## PtO/Pt(111) adsorption system
optB88-vdW//rev-vdW-DF2 results
remark: the same calculation in rev-vdW-DF2 missed its lab check on binding energies
ΔG_ads (harmonic approximation, 200 °C, 10 Pa): -2.71 eV
ΔG_ads (harmonic approximation, 300 °C, 10 Pa): -2.46 eV
ΔG_ads (harmonic approximation, 400 °C, 10 Pa): -2.20 eV

## reaction 2 RhH(PF3)4(g) + 9 Al(CH3)3(g) + 7/2 H2(g) → Rh2Al9(s) + 8 PF3(g) + 18 CH3(g) + 9 CH4(g)
RPBE//rev-vdW-DF2 results
remark: this method missed its lab check, putting depositions too far uphill
ΔE_elec of reaction: 21.44 eV
reaction free energy at 200 °C with each gas at 1 bar: 7.68 eV
reaction free energy at 300 °C with each gas at 1 bar: 5.08 eV
reaction free energy at 400 °C with each gas at 1 bar: 2.55 eV

## near-interfacial V_O defect containing 2 added H atoms, a-HfO2 on a-In2O3, 1.3 Å from interface 1 on the amorphous In2O3 side
DFT-r2SCAN results
remark: one site in one model; a nearby site is lower; a lower state of another sort isn't counted; a lower structure may be missing; the passivant doesn't stay bonded at the defect; not checked against measurements
energy required to remove 2 H as free atoms, with E_F at the VBM of amorphous In2O3: 8.14 eV
energy required to remove 2 H as free atoms, with E_F at the mid-gap of amorphous In2O3: 7.02 eV
energy required to remove 2 H as free atoms, with E_F at the CBM of amorphous In2O3: 5.89 eV

## e + CF3COF → F + CF3CO+ + 2e (dissociative ionization, gas phase), parent molecule: trifluoroacetyl fluoride
B2GP-PLYP-D3(BJ)//ωB97X-D3(BJ) results
remark: this method's mean absolute error is over its lab check's limit
minimum energy thermochemically required for the reaction at 0 K: 13.58 eV

## clean W(110), MoCl5 adsorbed on a full inhibitor layer of butylphosphonic acid (bound by BuPO3H2 → PC4H10O3* + ½ H2; 5.4 per nm²), less one molecule per cell,, 1.48 nm² of surface per supercell
optB88-vdW//r2SCAN+rVV10 results
remark: not checked against measurements; the adsorbed precursor is ionized, so this holds only at about one per cell; the reference layer relaxed to a lower form
adsorption energy for molecular (undissociated) adsorption, negative if favourable: -2.43 eV

## gaseous RhMe(CO)3⁺, doublet, cation of: tricarbonyl(methyl)rhodium
ωB97X-D3(BJ) results
shortest central atom–ligand distance d(Rh–C): 1.991 angstrom
largest Rh–C separation between centre and ligand: 2.098 angstrom
smallest carbon–rhodium–carbon angle: 84 °
max. bond angle C-Rh-C: 179 °

## wurtzite Al0.75Sc0.25N with 2.08% Zn and 2.08% Hf on the cation sublattice, cell and ions relaxed to zero stress, single Al34Sc12HfZnN48 SQS cell
DFT (LDA) results
remark: the same calculation in r2SCAN+rVV10 missed its lab check
ε_∞ perpendicular to c: 5.26
electronic dielectric constant along [0001]: 5.53

## gallium(III) antimonide in F-43m, (110) antiphase boundary, stretched by 3% perpendicular to the plane, with the work term for that constant stress included, periodic images 32 Å apart
TASK on r2SCAN geometries results
remark: not checked against measurements
calculated bandgap narrowing: 0.098 eV
valence band edge shift with respect to the perfect crystal: 0.056 eV
CBM shift relative to the perfect crystal: -0.041 eV

## pristine (100) surface of TiN, MoOF4 adsorbed on a full inhibitor layer of bis(dimethylamino)dimethylsilane (bound by SiMe2(NMe2)2 → SiC4H12N* + C2H6N*; 1.1 per nm²), less one molecule per cell,, 1.78 nm² of surface per supercell
r2SCAN+rVV10 results
remark: not checked against measurements; its electronic state is in doubt
adsorption energy for molecular (undissociated) adsorption, negative if favourable: -5.46 eV

## dissociation of Si(CH3)3(OC(CH3)(CHC(CH3)(O)))* into Si(CH3)2(OC(CH3)(CHC(CH3)(O)))* and CH3* on Ir(111)
rev-vdW-DF2 results
length of the breaking Si-C bond in the transition state: 2.02 angstrom
imaginary frequency of the transition state (magnitude, rigid slab): 214 cm-1
net adsorbate charge at the transition state from Bader analysis: -0.28 e
ZPVE correction to the forward barrier height: -0.07 eV

## the gas-phase dissociative ionization e⁻ + W(CO)5(OH2) → W(CO)5⁺ + H2O + 2 e⁻
B2GP-PLYP-D3(BJ)//ωB97X-D3(BJ) results
remark: not checked against measurements
minimum energy thermochemically required for the reaction at 0 K: 9.36 eV

## Si(100)-(2×1) with the dangling bond of each dimer atom saturated by H, band of the rock of CH3 bonded to Si (mixed with the antisymmetric Si-C stretch of CH3 bonded to Si; the 2nd highest in wavenumber of 3 such; 2 modes per cell) at the reacting site after the step Si-H* + SiMe3(NMe2) → Si-SiMe3* + HNMe2, computational cell 1.2 nm² in area
rev-vdW-DF2 results
remark: not checked against measurements; the product may have lower forms
surface-normal component of the infrared intensity per cell: 2.3 km/mol

## thermal ALD of RhAl on Al/Rh-terminated RhAl(110) from [RhCl(CO)2]2, then Al(CH3CH(CH2)CH3)3, doses: 10 Pa for 2 s then 100 Pa for 10 s, with 5 s purges
a mean-field microkinetic model on RPBE//rev-vdW-DF2 (worse than guessing on published processes) results
remark: this model missed its lab check; growth from the precursor alone may be false; the model has no sink for the precursor's carbon, so any that stays limits growth; no growth of RhAl; that may be false, as this functional puts deposition too far uphill; not yet steady
net growth per cycle of aluminum at a deposition temperature of 200 °C: 0.00 atoms/nm²
net growth per cycle of rhodium at a deposition temperature of 200 °C: 0.084 atoms/nm²

## ZrO2 in the polar orthorhombic Pca2_1 structure with Nb replacing 12.5% of the cations and 3.12% of the cation sites left empty for charge compensation, cell and ions relaxed to zero stress, single Zr27Nb4O64 SQS cell
DFT (LDA) results
remark: not checked against measurements
tr(ε_∞)/3: 5.66

## amorphous Al2O3 with 7.2 OH per nm², reaction O-[C3H9Si]* + MoOF4 → O-MoOF3* + [C3H9Si]F at a full inhibitor layer of (dimethylamino)trimethylsilane (bound by SiMe3(NMe2) + H* → SiC3H9* + C2H7N; 2.7 per nm²), less one molecule per cell,, 1.11 nm² cell, gas at 10 Pa
transition-state theory on rev-vdW-DF2//r2SCAN+rVV10 results
remark: not checked against measurements; an unconfirmed saddle; one patch of a glass that a learned potential made; the slab has a lower form; with estimated vibrations
log10(net TOF / s⁻¹) at 250 °C, without competing reactions: 0.6
log10(net TOF / s⁻¹) at 400 °C, without competing reactions: 0.2
log10(net TOF / s⁻¹) at 550 °C, without competing reactions: 0.0

## atomic O adsorbed on hydroxylated bixbyite In2O3(111), with 3.4 bridging OH per nm², coverage 0.56 per nm²
rev-vdW-DF2//r2SCAN+rVV10 results
remark: not checked against measurements; a bond of the surface opens
adsorption energy E_ads (negative = exothermic): -2.45 eV
energy of adsorption from half an isolated O2 molecule: 0.63 eV

## amorphous SiO2 with 4.1 OH per 100 Å² of surface, bis(cyclopentadienyl)dimethylhafnium adsorbed on a full inhibitor layer of butylphosphonic acid (bound by BuPO3H2 + OH* → PC4H10O3* + H2O; 3.4 per nm²), at a gas pressure of 10 Pa, in a 1.45 nm² simulation cell
transition-state theory on r2SCAN+rVV10 results
remark: not checked against measurements; one patch of a glass that a learned potential made; the slab has a lower form; with estimated vibrations
log₁₀ of the equilibrium fractional surface coverage of the undissociated molecule at 250 °C, reactions excluded: -7.8

## excess Sn atom in non-crystalline Si3N4, energetically preferred site of each cell, arithmetic mean over cells
r2SCAN+rVV10 on r2SCAN geometries results
remark: not checked against measurements; a learned potential made the glass; the guest binds to a flaw of the glass in some cells; charge or spin leaves the guest in some cells; an electronic state is unsure; a charge between them is left out, as it didn't stay on the guest; inside a band
E(2+/4+) - E_VBM: -0.46 eV

## polar-face SiO2/4H-SiC interface model 4, C atom (bonded to 1 N at 1.52 Å and 3 Si at 1.96 to 1.99 Å; bonded to the added N; 1.3 Å into the 4H-SiC from the interface at the Si face (0001) of 4H-SiC) at a C dangling bond (backed by three C, a C on a Si site of the top layer) with N in place of the C (charge +1; spin moment 1 μB; 1.1 Å into the 4H-SiC from the interface at the Si face (0001) of 4H-SiC) in a stack
HSE06 ΔSCF results
remark: atoms' shifts narrowly missed their lab check; one small model of the interface; the mean of any spin-split line
XPS binding-energy shift of C 1s from the same atom's defect-free value: 1.61 eV

## gas-phase reaction HfCpCl3 + cyclo[NHSiH2NHSiH2] → Hf(cyclo[NSiH2NHSiH2])CpCl2 + HCl, second reactant: a molecular model of a silazane ring of two Si; surface modeled: silicon nitride
PW6B95-D3(BJ)//ωB97X-D3(BJ) results
remark: not checked against measurements; a structure keeps a stray imaginary mode
enthalpy change of the reaction at 298 K: 55.6 kJ mol⁻¹

## CH3CH2CHCH2/Mo(110) adsorption system
detailed balance with unit sticking on optB88-vdW//rev-vdW-DF2 results
remark: the same calculation in rev-vdW-DF2 missed its lab check on binding energies
log10 k_des(200 °C) in s⁻¹: -1.1
log10 k_des(300 °C) in s⁻¹: 2.3
log10 k_des(400 °C) in s⁻¹: 4.6

## two-atom system of uncharged Cu and Mo in free space, energies in the center-of-mass system, collision at zero impact parameter, lowest state found
scalar-relativistic MP2 results
remark: not checked against measurements; less sure, as one determinant describes the pair poorly
closest-approach distance at 3 eV: 1.751 angstrom
closest-approach distance at 10 eV: 1.529 angstrom
closest-approach distance at 30 eV: 1.295 angstrom
closest-approach distance at 100 eV: 1.037 angstrom

## H-terminated Si0.5Ge0.5(001)-(2×1) apart from the reaction site, reaction Ge2H6(g) → GeH3* + GeH3* (dissociative adsorption) at the two atoms of one dimer (bare Si and bare Si), slab model with a 2.46 nm² lateral cell
RPBE//r2SCAN+rVV10 results
remark: r2SCAN+rVV10 missed its lab check on barriers; a lower path may exist; one random arrangement of the alloy
activation barrier from the adsorbed state: 0.72 eV
transition-state energy relative to the separated reactants: 0.96 eV
reverse activation energy: 2.76 eV
E_a,overall (largest energy increase from any state to a later one): 0.96 eV

## an isolated pair of neutral Al and Ba atoms, lowest electronic state found, classical scattering by the repulsive part of the potential, by centre-of-mass energy
scalar-relativistic CCSD(T) results
remark: not checked against measurements
transport cross-section σ_tr at E = 100 eV: 4.63 Å²
transport cross-section σ_tr at E = 300 eV: 2.54 Å²
transport cross-section σ_tr at E = 1000 eV: 1.25 Å²